Computed values

compound, system, functional, outward normal displacement of H at t = 1.72 fs [Å], outward normal displacement of H at t = 3.96 fs [Å], outward normal displacement of H at t = 8.47 fs [Å], outward normal displacement of H at t = 14.99 fs [Å], outward normal displacement of H at t = 22.67 fs [Å]
"Ge(100)-(2×1), with one OH and one H on each dimer, and every OH on the same side of the row", "recoil ejection of H from the surface, kick along the outward normal to the H atom, which has 1 H-O bond to the surface and is outermost, 1.28 nm² cell at 0 K, one trajectory after a recoil of 5.664 eV", r²SCAN molecular dynamics, 0.53, 1.03, 1.56, 2.02, 2.51